Task: estimate the HISS result for an O vacancy with added H near the interface of orthorhombic Hf0.5Zr0.5O2(100) on amorphous SiO2 (1.8 Å into the orthorhombic Hf0.5Zr0.5O2 from interface 1) (remark: one site in one model; a metastable level in HSE06; the passivant doesn't stay bonded at the defect; includes a wider rearrangement of the stack; its depth differs with its charge; the same calculation in HSE06 missed its lab check).
Answer: thermodynamic transition level (+2/+1) with respect to the valence band maximum of orthorhombic Hf0.5Zr0.5O2 3.37 eV